DFT results

compound  space group  system  functional  remark  IP [eV]
monoclinic YO(OH)  -  (10-1) slab, terminated by H over O, from the bulk band edges  r2SCAN meta-GGA  -  5.7
BaGeSiS4  P21/m  (10-1) surface, ending in S over Ba, from the bulk band edges  r²SCAN+rVV10  -  5.0
SrTm2S4  Pnma  (001) surface, ending in S over S and Sr, from the bulk band edges  r2SCAN meta-GGA  4f levels left out  6.0
(1-10)-oriented C18H28Cl4N4O10S2Zn surface  #2  terminated by H (out of CHS) over H (out of CH), H, C (out of CH), CH (out of COH), half a layer of H, N, H (out of CH), Cl, C (out of CH), half a layer of H, O (out of COH), H, Cl, O, H (out of CH), H, CH2, C (out of CH), CH, H, CS (out of CHS) and C2O2, from the bulk band edges  HSE06 hybrid DFT  -  5.7